DFT results

KNa2CdH5 in Immm | PET-OMat-S (machine-learned potential) | energy of formation -0.1 eV/atom
MgGa2 in P-62m | r2SCAN meta-GGA | energy of formation 0.0 eV/atom; vs measured: MgGa2 (phase not stated): formation enthalpy = -27.72 kJ/mol (derived from measured fusion and liquid mixing enthalpies, fusion and mixing calorimetry)
cubic WRh7 in Fm-3m | BLYP | energy of formation -0.1 eV/atom
orthorhombic Ag2PdPt5 in Amm2 | HSE06 hybrid DFT | energy of formation 0.0 eV/atom
tetragonal CaRhSn5 in P4/mmm | DFT-LDA | energy of formation -0.4 eV/atom
tetragonal Cu3WAs2 in P-4m2 | DFT-LDA | energy of formation 0.1 eV/atom
Cu2HgGeSe3Te in Cm | optB88-vdW (remark: doubtful: it includes the strain energy of another functional's geometry) | energy of formation -0.2 eV/atom
tetragonal BaRa2PbF8 in P4/mmm | HSE06 hybrid DFT | energy of formation -3.6 eV/atom
rhombohedral BaRhInSn in R3m | DFT (PBEsol) | energy of formation -0.5 eV/atom
tetragonal CaCuO2 in P4/mmm | r²SCAN+rVV10 | energy of formation -2.1 eV/atom
rhombohedral Be3CdSeTe3 in R3m | HSE06 hybrid DFT (remark: doubtful: it includes the strain energy of another functional's geometry) | energy of formation -0.5 eV/atom
monoclinic BaAgBiSe3 in P2_1/m | MS2 (remark: doubtful: it includes the strain energy of another functional's geometry) | energy of formation -0.9 eV/atom
tetragonal Au2CdSiS4 in I-42m | PET-OMat-S (machine-learned potential) | energy of formation -0.3 eV/atom
TaNbV2C3 in R3m | rev-vdW-DF2 (remark: doubtful: it includes the strain energy of another functional's geometry) | energy of formation -0.5 eV/atom
cubic Sc4NO3 in Pm-3m | OFR2 | energy of formation -2.9 eV/atom
TiPt4Al3 in P4/mmm | PET-OMat-S (machine-learned potential) | energy of formation -0.9 eV/atom
cubic MgYRh4 in F-43m | DFT (PBEsol) | energy of formation -0.5 eV/atom
trigonal Ca2CdP2 in P3m1 | PET-OMat-S (machine-learned potential) | energy of formation -0.9 eV/atom
tetragonal ZrIrPtZn in I-4m2 | DFT-LDA | energy of formation -0.8 eV/atom
monoclinic Zn3Ga3SbAs2S3 in Cm | r²SCAN+D3(BJ)-ATM | energy of formation -0.6 eV/atom
rhombohedral Ba3La3YO9 in R3 | r2SCAN meta-GGA | energy of formation -3.3 eV/atom
monoclinic RbAlS2 in C2/c | r2SCAN meta-GGA | energy of formation -1.5 eV/atom
RuPt2 in I4/mmm | r2SCAN meta-GGA | energy of formation 0.1 eV/atom
BaPO3 in R3m | DFT (PBEsol) | energy of formation -2.3 eV/atom
orthorhombic MgIrZn in Imma | optB86b-vdW | energy of formation -0.3 eV/atom
Cd2InPN4 in Pmn21 | WC (remark: doubtful: it includes the strain energy of another functional's geometry) | energy of formation -0.3 eV/atom
monoclinic GeHfN2O in Cm | DFT-LDA (remark: doubtful: it includes the strain energy of another functional's geometry) | energy of formation -1.4 eV/atom
orthorhombic InGaSb2 in Pmc2_1 | DFT-LDA | energy of formation -0.1 eV/atom
wurtzite-stannite MgCu2SiS4 | DFT (PBEsol) | energy of formation -0.8 eV/atom
tetragonal Zr2TiAu in P4_2/mmc | r²SCAN+SOC | energy of formation -0.4 eV/atom
hexagonal Ni2C in P-62m | HSE06 hybrid DFT (remark: doubtful: it includes the strain energy of another functional's geometry) | energy of formation 0.5 eV/atom
cubic LiYPtPb in F-43m | vdW-DF-cx | energy of formation -0.7 eV/atom